Calculated properties

According to PBE0-D3(BJ)/SMD//B3LYP-D4, the aqueous cleavage of the Si-H bond of Si(OSiH3)3-H (a cluster model of silicon's native oxide) by water (helped by ethylenediamine) (1 M etchant, 3 more waters treated explicitly, associative channel) (remark: this method missed its lab check; the change with temperature is unreliable) has a lg(k/s⁻¹) per bond from Eyring theory at 80 °C and c(etchant) = 1 mol/L of 2.5.